## amorphous multicomponent oxide with In, Ga and Zn cations in a mole ratio of 10:1:1, O atom (neighbours In at 2.13 Å (which has 5 O), In at 2.14 Å (5 O), In at 2.29 Å (5 O), In at 2.29 Å (5 O); 2.79 Å from the defect) at an O vacancy (charge +2; the missing O was bonded to 3 In and 1 Zn; nearest metals In at 2.0 Å, Zn at 2.2 Å, In at 2.2 Å, In at 2.9 Å and Zn at 3.1 Å)
r2SCAN with a full core hole results
remark: such values missed their lab check; a learned potential made the glass; includes a lasting rearrangement of the glass
O K-edge onset energy relative to that of the same atom in the defect-free cell: 0.36 eV
E_centroid(with defect) − E_centroid(without defect) for the same atom's O K-edge absorption: -0.09 eV

## amorphous In-Ga-Zn oxide (In:Ga:Zn = 1:3:2), O atom (neighbours Ga at 1.85 Å (which has 4 O), Zn at 1.93 Å (4 O), In at 2.12 Å (4 O); 2.63 Å from the defect) at an O vacancy (charge +2; the missing O was bonded to 2 Ga; nearest metals Ga at 1.6 Å, Ga at 2.7 Å, Zn at 2.8 Å, Ga at 3.1 Å and In at 3.5 Å)
LAK with a full core hole on r2SCAN geometries results
remark: such values missed their lab check; a learned potential made the glass; includes a lasting rearrangement of the glass
O K-edge onset energy relative to that of the same atom in the defect-free cell: -0.10 eV
E_centroid(with defect) − E_centroid(without defect) for the same atom's O K-edge absorption: -0.16 eV

## InGaZnO₄ (amorphous, low density, 5.53 g/cm³), O atom (of a hydroxyl; neighbours In at 2.18 Å (which has 5 O), In at 2.30 Å (5 O), In at 2.35 Å (6 O); H at 0.977 Å; 0.98 Å from the defect) at interstitial H (charge +1; as a hydroxyl; nearest metals In at 2.6 Å, In at 2.6 Å, In at 2.7 Å, Ga at 2.8 Å and Ga at 2.8 Å)
LAK with a full core hole on r2SCAN geometries results
remark: such values missed their lab check; a learned potential made the glass; includes a lasting rearrangement of the glass
O K-edge onset energy relative to that of the same atom in the defect-free cell: 2.10 eV
E_centroid(with defect) − E_centroid(without defect) for the same atom's O K-edge absorption: 0.94 eV

## amorphous oxide of In and Zn in the atomic ratio 2:1, O atom (neighbours In at 2.21 Å (which has 5 O), In at 2.29 Å (5 O), In at 2.31 Å (5 O), In at 2.39 Å (5 O); 1.84 Å from the defect) at an O vacancy (charge +2; the missing O was bonded to 4 In and 1 Zn; nearest metals In at 2.3 Å, In at 2.3 Å, Zn at 2.4 Å, In at 2.4 Å and In at 2.5 Å)
r2SCAN with half a core hole results
remark: such values missed their lab check; a learned potential made the glass
O K-edge onset energy relative to that of the same atom in the defect-free cell: 0.00 eV
E_centroid(with defect) − E_centroid(without defect) for the same atom's O K-edge absorption: -0.74 eV

## amorphous In-Ga-Zn oxide (In:Ga:Zn = 1:4:1), O atom (neighbours Ga at 1.91 Å (which has 5 O), In at 2.06 Å (5 O), In at 2.15 Å (5 O); 3.54 Å from the defect) at an O vacancy (charge 0; the missing O was bonded to 1 In, 2 Ga and 1 Zn; nearest metals Ga at 1.5 Å, Zn at 1.8 Å, In at 2.3 Å, Ga at 2.8 Å and Zn at 3.1 Å)
LAK with a full core hole on r2SCAN geometries results
remark: such values missed their lab check; a learned potential made the glass
O K-edge onset energy relative to that of the same atom in the defect-free cell: -0.38 eV
E_centroid(with defect) − E_centroid(without defect) for the same atom's O K-edge absorption: 0.36 eV

## amorphous oxide of In and Ga in the atomic ratio 1:5, O atom (neighbours Ga at 1.85 Å (which has 4 O), Ga at 1.89 Å (4 O), In at 2.13 Å (5 O); 2.38 Å from the defect) at an O vacancy (charge +2; the missing O was bonded to 1 In and 2 Ga; nearest metals Ga at 1.9 Å, In at 2.2 Å, Ga at 2.3 Å, Ga at 3.2 Å and Ga at 3.3 Å)
r2SCAN with a full core hole results
remark: such values missed their lab check; a learned potential made the glass
O K-edge onset energy relative to that of the same atom in the defect-free cell: 0.06 eV
E_centroid(with defect) − E_centroid(without defect) for the same atom's O K-edge absorption: -0.44 eV

## amorphous In-Zn oxide (In:Zn = 1:2), O atom (neighbours Zn at 1.92 Å (which has 3 O), Zn at 1.93 Å (4 O), Zn at 1.97 Å (4 O), Zn at 2.13 Å (5 O); 3.31 Å from the defect) at an O vacancy (charge +2; the missing O was bonded to 1 In and 3 Zn; nearest metals Zn at 2.3 Å, In at 2.4 Å, Zn at 2.8 Å, Zn at 2.9 Å and Zn at 3.0 Å)
r2SCAN with a full core hole results
remark: such values missed their lab check; a learned potential made the glass
O K-edge onset energy relative to that of the same atom in the defect-free cell: -0.60 eV
E_centroid(with defect) − E_centroid(without defect) for the same atom's O K-edge absorption: -0.17 eV

## amorphous multicomponent oxide with In, Ga and Zn cations in a mole ratio of 3:1:1, O atom (neighbours Zn at 2.05 Å (which has 4 O), Zn at 2.08 Å (4 O), In at 2.10 Å (5 O), In at 2.16 Å (4 O); 2.46 Å from the defect) at an O vacancy (charge +2; the missing O was bonded to 3 In and 1 Zn; nearest metals In at 2.5 Å, In at 2.6 Å, Zn at 2.7 Å, In at 2.9 Å and In at 3.4 Å)
r2SCAN with half a core hole results
remark: such values missed their lab check; a learned potential made the glass
O K-edge onset energy relative to that of the same atom in the defect-free cell: -0.16 eV
E_centroid(with defect) − E_centroid(without defect) for the same atom's O K-edge absorption: -0.20 eV

## amorphous multicomponent oxide with In, Ga and Zn cations in a mole ratio of 2:1:3, O atom (neighbours Ga at 1.89 Å (which has 4 O), Zn at 1.96 Å (4 O), Zn at 2.07 Å (4 O), In at 2.38 Å (3 O); 3.18 Å from the defect) at an O vacancy (charge 0; the missing O was bonded to 2 In and 2 Zn; nearest metals In at 1.6 Å, Zn at 1.8 Å, In at 2.3 Å, Zn at 2.5 Å and Zn at 3.4 Å)
LAK with a full core hole on r2SCAN geometries results
remark: such values missed their lab check; a learned potential made the glass
O K-edge onset energy relative to that of the same atom in the defect-free cell: -0.22 eV
E_centroid(with defect) − E_centroid(without defect) for the same atom's O K-edge absorption: -0.01 eV

## amorphous oxide of Ga and Zn in the atomic ratio 1:5, O atom (neighbours Zn at 1.94 Å (which has 4 O), Zn at 1.97 Å (4 O), Zn at 1.98 Å (4 O), Zn at 2.05 Å (3 O); 2.85 Å from the defect) at an O vacancy (charge 0; the missing O was bonded to 4 Zn; nearest metals Zn at 1.3 Å, Zn at 1.7 Å, Zn at 1.8 Å, Zn at 2.9 Å and Zn at 3.5 Å)
r2SCAN with a full core hole results
remark: such values missed their lab check; a learned potential made the glass
O K-edge onset energy relative to that of the same atom in the defect-free cell: -0.36 eV
E_centroid(with defect) − E_centroid(without defect) for the same atom's O K-edge absorption: 0.06 eV

## amorphous Ga-Zn oxide (Ga:Zn = 2:1), O atom (of those within 4 Å) whose 1s level changes most at an O vacancy (charge +2)
r2SCAN with half a core hole results
remark: such values missed their lab check; a learned potential made the glass; some sites include a lasting rearrangement of the glass
O K-edge XAS onset shift versus the same atom in the defect-free cell, averaged over 9 sites with 3 Ga neighbours: 0.29 eV
E_onset(defect) − E_onset(defect-free) for the O K edge of the same atom, averaged over the 3 sites bound to 3 Ga and 1 Zn: -0.51 eV
E_onset(defect) − E_onset(defect-free) for the O K edge of the same atom, averaged over the 3 sites bound to 1 Ga and 3 Zn: 0.08 eV
defect-induced shift of the O K-edge XANES centroid for the same atom (mean of 34 sites): -0.16 eV
lowest value over 34 sites of the oxygen K-edge X-ray absorption centroid shift, referenced to the same atom without the defect: -0.98 eV
shift in the center of gravity of the O K-edge absorption spectrum relative to the same atom in the defect-free structure, highest value among 34 sites: 0.53 eV

## amorphous Ga-Zn oxide (Ga:Zn = 1:1), O atom (neighbours Ga at 1.86 Å (which has 4 O), Ga at 1.89 Å (4 O), Zn at 1.96 Å (4 O); 3.16 Å from the defect) at an O vacancy (charge +2; the missing O was bonded to 2 Ga and 1 Zn; nearest metals Zn at 2.7 Å, Ga at 2.7 Å, Ga at 3.1 Å, Zn at 3.7 Å and Ga at 3.8 Å)
r2SCAN with a full core hole results
remark: such values missed their lab check; a learned potential made the glass
O K-edge onset energy relative to that of the same atom in the defect-free cell: -0.27 eV
E_centroid(with defect) − E_centroid(without defect) for the same atom's O K-edge absorption: -0.09 eV